ZrCo$_{3}$Si$_{2}$ (P6/mmm), neutral C$_{i}$, vs. pure elements, 36 atoms/cell
functional: MACE-MPA-0 (machine-learned potential)
E$_{f}$: 1.4 eV

La$_{2}$Zn$_{6}$Ge$_{3}$ (P-62m)
functional: GGA-PBEsol
computed band-gap energy: 0.0 eV

Ir$_{4}$MgZnAl$_{2}$ (I4/mmm)
functional: HSE
remark: doubtful: it includes the strain energy of another functional's geometry
excess enthalpy over a mechanical mixture of P4/mmm Ir$_{2}$ZnAl and P4/mmm Ir$_{2}$MgAl: -4.946 meV/atom

ordered TiSi$_{0.5}$Ge$_{1.5}$ (C2)
functional: r²SCAN
density of electronic states g(E) within roughly 0.4 eV on either side of the Fermi level: 0.340 states/eV per atom
excess enthalpy over a mechanical mixture of Fddd TiSi$_{2}$ and Fddd TiGe$_{2}$: 18.10 meV/atom

In2Al2P3As (R3m), S substituting for As (next to 3 Al and 1 In), 1 in 6
functional: r²SCAN
cell parameter a: 4.049 angstrom
c lattice constant: 79.79 angstrom
average bond length at the dopant site (4 nearest neighbors): 2.529 angstrom
lattice volume change on a per-atom basis: -0.260 %

Sc$_{3}$AsSe (P2$_{1}$/m)
functional: SG4
density of electronic states g(E) within roughly 0.4 eV on either side of the Fermi level: 0.750 states/eV per atom

TaNb$_{2}$W$_{4}$Mo (Pmmm), Ti$_{Nb}$, site fraction 1/8
functional: HSE
density of electronic states g(E) within roughly 0.4 eV on either side of the Fermi level: 0.500 states/eV per atom

SrRhZn (Pnma), (010) slab, thickness t = 9.0 Å
functional: optB88-vdW
WF: 3.3 eV